DFT (PBEsol) gives the (0001) surface of Ag (space group R-3m) (7.0 Å film) a surface energy per unit area of 1.03 J m⁻². When Ag (Fm-3m) is measured, the mean surface energy is 1.14 J/m². AM05 gives the (110) facet of As1 W1 (space group I4₁md) (5.9 Å thick) (remark: doubtful: it includes the strain energy of another functional's geometry) a surface energy per unit area of 1.39 J m⁻².